Computed values

When an In atom (in C2H6In; bonded to 2 C, and to 2 O of the surface) of the adsorbed product of the step InMe3 → InMe2* + Me* on Mo(110), with half a layer of O in threefold hollows (2×1) (coverage 0.89 per nm²) is calculated with r2SCAN+rVV10 (remark: the product may have lower forms), the bond length In-C is 2.14 Å, the bond length In-O (to the surface) is 2.25 Å and the height above the adsorbate-free surface's top heavy atom is 1.9 Å.